bare Mo(110), surface Mo atom (bonded to 10 Mo, and to O and C of the adsorbate; level with the adsorbate-free surface's top heavy atom; one of 4 alike) beside the adsorbed product of the step Ru(dmbd)(CO)3 → Ru(dmbd)(CO)2* + CO* (dmbd = 2,3-dimethylbutadiene), coverage 0.89 per nm² by r²SCAN ΔSCF on r²SCAN+rVV10 geometries (remark: its lab check passed, but had no case like this; the product may have lower forms) → Mo 3d5/2 core-level binding energy relative to E_F (calibrated against one experimental peak) 227.89 eV, Mo 3d5/2 chemical shift referenced to the substrate's own Mo 3d5/2 line -0.01 eV, initial-state part of BE(Mo 3d5/2) − BE(substrate Mo 3d5/2) 0.08 eV, Mo 3d5/2 final-state shift vs. the substrate line -0.09 eV